First-principles data

At the r2SCAN level, the vacancy-H pair (Vac$_{\mathrm{O}}$–H$_{\mathrm{i}}$) in α-aluminum oxide (R-3c, no. 167) (net charge -1 e) (remark: such values missed their lab check, which had only other elements) shows an Al 2p binding energy shift relative to defect-free bulk in the initial-state approximation (single atom 1.5 Å from the defect centre) of -0.57 eV, an Al 2p binding energy shift relative to defect-free bulk in the initial-state approximation (single atom 1.7 Å from the defect centre) of -0.92 eV, an Al 2p binding energy shift relative to defect-free bulk in the initial-state approximation (single atom 2.3 Å from the defect centre) of -0.83 eV, an Al 2p binding energy shift relative to defect-free bulk in the initial-state approximation (single atom 2.4 Å from the defect centre) of -0.80 eV, an Al 2p binding energy shift relative to defect-free bulk in the initial-state approximation (single atom 3.0 Å from the defect centre) of -0.36 eV and an Al 2p binding energy shift relative to defect-free bulk in the initial-state approximation (single atom 3.1 Å from the defect centre) of -0.28 eV.